Calculated properties

G0W0@r2SCAN + r2SCAN relaxation energies predicts that Ta_{Zr} in ordered Hf0.5Zr0.5O2 (P-1) (atomically ordered alloy) (remark: spin-orbit coupling matters here, and is left out; less sure for a partly filled d or f shell; the host's gap may be too narrow; not converged with the cell's size; not checked against measurements) has a (+/0) thermodynamic transition level above the valence band edge of 4.73 eV. HSE06 on r2SCAN+rVV10 geometries predicts that monoclinic (P21/c) ZrO2 with La on 12.5% of cation sites and F on 6.25% of anion sites (zero external stress, random alloy modelled by one Zr28La4O60F4 SQS) (remark: not checked against measurements) has a highest occupied electronic level measured from that of the polar Pca2_1 structure, with energies lined up at the anions of -0.03 eV and a conduction band minimum relative to that of the polar Pca21 phase (aligned at the anions) of -0.02 eV. r2SCAN+SOC + Boltzmann transport with a constant mean free path gives Ga2Mg (P6_3/mmc) (relaxed using the r2SCAN functional) (remark: not checked against measurements) an orbital MR (B ⊥ I, Bλ = 100 T nm, three-axis average) of 2.0 %, an orbital MR (B ⊥ I, Bλ = 1000 T nm, three-axis average) of 58 %, a longitudinal Lorentz-force magnetoresistance Δρ/ρ0 (three-axis mean, B × mean free path = 100 T nm) of 0.53 % and a longitudinal Lorentz-force magnetoresistance Δρ/ρ0 (three-axis mean, B × mean free path = 1000 T nm) of 11 %. PBEsol on HSE06 geometries predicts that N_{i}-Sn_{Si} in Si (charge 0, spin 1/2, about Cs symmetry, nucleus: Si with 4 Si at 2.33 to 2.36 Å, 3.75 Å from the atom with the most spin, mean of 2 alike) (remark: sensitive to the k-mesh; the isotropic part lacks core polarization) has an isotropic ²⁹Si hyperfine parameter A_iso of -14.0 MHz and a ²⁹Si anisotropic hyperfine parameter b (with A∥ = a + 2b) of -2.64 MHz. rev-vdW-DF2 gives *CH3C(CH)CH3 → *CH3C(C)CH3 + *H over Rh(111) (remark: not checked against measurements) a reaction energy E_rxn, non-interacting separate adsorbates of -0.51 eV. PBE0-D3(BJ) predicts that the gas-phase reaction ReO3Cl → ReO3 + Cl has a BDE at 298 K of 407.2 kJ/mol and a reaction entropy change at 298 K, 1 bar of 142 J/(mol K). PBEsol on r2SCAN geometries gives a Ti vacancy (in the electrode's outer plane; nearest its centre are Ti at 1.6 Å, O at 1.7 Å and N at 2.2 Å) in a stack of TiN(001)/a-HfO2/TiN(001) stack with 5.2 extra O atoms per nm² (remark: atoms' shifts narrowly missed their lab check; one small model of the interface; the stack has a lower, rebuilt form; atoms move off their sites) an initial-state contribution to the defect-induced N 1s binding-energy shift of an atom 2.5 Å from the defect's center of -0.27 eV, an initial-state contribution to the defect-induced Ti 2p binding-energy shift of an atom 2.8 Å from the defect's center of 0.10 eV, an initial-state contribution to the defect-induced Ti 2p binding-energy shift of an atom 2.9 Å from the defect's center of 0.11 eV, an initial-state contribution to the defect-induced Ti 2p binding-energy shift of an atom 3.0 Å from the defect's center of 0.12 eV, a defect-induced ΔEB(Ti 2p) (initial state, one atom 3.1 Å from the defect center, lower of 2 distinct values there) of -0.04 eV and an initial-state Ti 2p core-level shift (CLS) in binding energy due to the defect for a single atom at 3.1 Å from its centre (higher in value of 2 inequivalent sites there) of 0.07 eV. r2SCAN+rVV10//rev-vdW-DF2 gives atomic O adsorbed on Ir(111) precovered with 1.2 (EtCp) per nm² (1.61 nm² cell) (remark: the same calculation in rev-vdW-DF2 missed its lab check on clean surfaces; the clean surface's cell may differ in width) an adsorption energy difference from the bare surface (positive if weaker) of 0.03 eV.